At the r2SCAN level, tetragonal Ba2Pd intermetallic in I4/mmm, tetragonal shows a phonon-limited resistivity at 300 K along the most conductive direction (r2SCAN) of 70.49 μΩ cm, a resistivity anisotropy ρ_max/ρ_min (r2SCAN) of 1.1, a ρ_ph(77 K) from Ziman's formula with r2SCAN of 18.30 μΩ cm, a temperature coefficient of the phonon-limited resistivity at 300 K in r2SCAN of 0.336 % per K, a Drude relaxation time at 300 K (r2SCAN) of 8.7 fs and a r2SCAN plasma frequency of 2.73 eV.
According to r2SCAN, cubic ScNi2Al intermetallic in Fm-3m, cubic has a phonon-limited resistivity at 300 K along the most conductive direction (r2SCAN) of 13.44 μΩ cm, a resistivity anisotropy ρ_max/ρ_min (r2SCAN) of 1, a ρ_ph(77 K) from Ziman's formula with r2SCAN of 2.31 μΩ cm, a temperature coefficient of the phonon-limited resistivity at 300 K in r2SCAN of 0.36 % per K, an electron momentum relaxation time at 300 K (Drude model) of 12.4 fs and a r2SCAN plasma frequency of 5.41 eV.
According to r2SCAN, LiRhAl2 in Fm-3m has a phonon-limited resistivity at 300 K along the most conductive direction (r2SCAN) of 8.71 μΩ cm.
According to r2SCAN, tetragonal PdPtCuGa intermetallic in P4/nmm, tetragonal has a phonon-limited resistivity at 300 K along the most conductive direction (r2SCAN) of 5.95 μΩ cm, a resistivity anisotropy ρ_max/ρ_min (r2SCAN) of 1.38, a ρ_ph(77 K) from Ziman's formula with r2SCAN of 1.41 μΩ cm, a temperature coefficient of the phonon-limited resistivity at 300 K in r2SCAN of 0.349 % per K, a Drude relaxation time at 300 K (r2SCAN) of 19.0 fs and a r2SCAN plasma frequency of 5.95 eV.
At the r2SCAN level, hexagonal Cu5Al intermetallic in P-62m, hexagonal shows a phonon-limited resistivity at 300 K along the most conductive direction (r2SCAN) of 3.05 μΩ cm, a resistivity anisotropy ρ_max/ρ_min (r2SCAN) of 1.28, a ρ_ph(77 K) from Ziman's formula with r2SCAN of 0.51 μΩ cm, a temperature coefficient of the phonon-limited resistivity at 300 K in r2SCAN of 0.37 % per K, an electron momentum relaxation time at 300 K (Drude model) of 21.1 fs and a r2SCAN plasma frequency of 8.05 eV.
At the r2SCAN level, hexagonal YGaAl intermetallic in P-6m2, hexagonal shows a phonon-limited resistivity at 300 K along the most conductive direction (r2SCAN) of 18.23 μΩ cm, a resistivity anisotropy ρ_max/ρ_min (r2SCAN) of 1.83, a ρ_ph(77 K) from Ziman's formula with r2SCAN of 3.62 μΩ cm, a temperature coefficient of the phonon-limited resistivity at 300 K in r2SCAN of 0.36 % per K, a Drude relaxation time at 300 K (r2SCAN) of 10.4 fs and a r2SCAN plasma frequency of 4.68 eV.
According to r2SCAN, tetragonal holmium nickel boride (HoNiB4) in I4/mmm, tetragonal has a phonon-limited resistivity at 300 K along the most conductive direction (r2SCAN) of 30.21 μΩ cm, a resistivity anisotropy ρ_max/ρ_min (r2SCAN) of 1.1, a ρ_ph(77 K) from Ziman's formula with r2SCAN of 2.70 μΩ cm, a phonon-limited TCR at 300 K of 0.486 % per K, a Drude relaxation time at 300 K (r2SCAN) of 18.9 fs and a r2SCAN plasma frequency of 2.84 eV.
At the r2SCAN level, CrB-type ThPt shows a phonon-limited resistivity at 300 K along the most conductive direction (r2SCAN) of 13.79 μΩ cm.
According to r2SCAN, CsCl-type LiPd in Pm-3m has a phonon-limited resistivity at 300 K along the most conductive direction (r2SCAN) of 2.71 μΩ cm, a resistivity anisotropy ρ_max/ρ_min (r2SCAN) of 1, a phonon contribution to the electrical resistivity at 77 K (Ziman formula) of 0.46 μΩ cm, a temperature coefficient of the phonon-limited resistivity at 300 K in r2SCAN of 0.38 % per K, a Drude relaxation time at 300 K (r2SCAN) of 35.2 fs and a r2SCAN plasma frequency of 7.17 eV.
According to r2SCAN, hexagonal scandium hafnium oxide (Sc2HfO) in P6_3/mmc, hexagonal has a phonon-limited resistivity at 300 K along the most conductive direction (r2SCAN) of 43.28 μΩ cm, a resistivity anisotropy ρ_max/ρ_min (r2SCAN) of 2.45, a ρ_ph(77 K) from Ziman's formula with r2SCAN of 11.12 μΩ cm, a temperature coefficient of the phonon-limited resistivity at 300 K in r2SCAN of 0.37 % per K, a Drude relaxation time at 300 K (r2SCAN) of 7.3 fs and a r2SCAN plasma frequency of 3.06 eV.
At the r2SCAN level, tetragonal ZrNiPt2 intermetallic in I4/mmm, tetragonal shows a phonon-limited resistivity at 300 K along the most conductive direction (r2SCAN) of 14.75 μΩ cm, a resistivity anisotropy ρ_max/ρ_min (r2SCAN) of 1.04, a ρ_ph(77 K) from Ziman's formula with r2SCAN of 2.67 μΩ cm, a temperature coefficient of the phonon-limited resistivity at 300 K in r2SCAN of 0.35 % per K, an electron momentum relaxation time at 300 K (Drude model) of 18.8 fs and a r2SCAN plasma frequency of 4.15 eV.
At the r2SCAN level, Zr2InC MAX phase in P6_3/mmc, hexagonal shows a phonon-limited resistivity at 300 K along the most conductive direction (r2SCAN) of 11.35 μΩ cm, a resistivity anisotropy ρ_max/ρ_min (r2SCAN) of 5.58, a ρ_ph(77 K) from Ziman's formula with r2SCAN of 2.12 μΩ cm, a temperature coefficient of the phonon-limited resistivity at 300 K in r2SCAN of 0.39 % per K, an electron momentum relaxation time at 300 K (Drude model) of 21.3 fs and a r2SCAN plasma frequency of 3.84 eV.